NiPt2Ag2 in I4/mmm
functional: DFT (r2SCAN)
bulk modulus B: 169 GPa

rhombohedral Ca3Cd2As2Se2 in #166
functional: DFT (r2SCAN)
bulk modulus B: 53 GPa

tetragonal Ta2WZn2 intermetallic in #139
functional: DFT (r2SCAN)
bulk modulus B: 166 GPa

rhombohedral KAsF6 in #148
functional: DFT (r2SCAN)
bulk modulus B: 21 GPa